Q: What does SOGGA give for a neutral W vacancy in WPt5 [R32] (24-atom cell)?
A: The density of states within about 0.4 eV of the Fermi level is 0.897 states/eV per atom.

Q: What does vdW-DF-C09 give for Zn₉Cu₃Mg [P1̄, no. 2]?
A: The density of states within about 0.4 eV of the Fermi level is 0.274 states/eV per atom.

Task: estimate the mBEEF result for an oxygen substitutional on sulfur (site 1 of 2) in tantalum disulfide [R3̄m, no. 166] (1 of 16 replaced).
Answer: density of states within about 0.4 eV of the Fermi level 0.449 states/eV per atom

Q: What does r2SCAN give for a neutral cobalt-on-ruthenium antisite defect in CoRuMgSi [F4̄3m, no. 216] (simulation box of 32 atoms)?
A: The density of states within about 0.4 eV of the Fermi level is 0.451 states/eV per atom.

Task: estimate the r2SCAN result for a boron substitutional on nitrogen (next to 6 Nb) in MoNb₃N₄ [P6̄m2, no. 187] (1 of 16 replaced).
Answer: density of states within about 0.4 eV of the Fermi level 0.339 states/eV per atom

Q: What does r2SCAN+SOC give for a neutral strontium self-interstitial in AlIn₂Sr₂ [C2/m, no. 12] (simulation box of 30 atoms)?
A: The density of states within about 0.4 eV of the Fermi level is 0.367 states/eV per atom.

Q: What does HSE06 give for Zn₂Cu₅CdAu₈ [Cm, no. 8] (large pair separation)?
A: The density of states within about 0.4 eV of the Fermi level is 0.229 states/eV per atom.

Q: What does LDA give for Al₂Ni₃Ru₂Si₃ [Amm2, no. 38]?
A: The density of states within about 0.4 eV of the Fermi level is 0.316 states/eV per atom.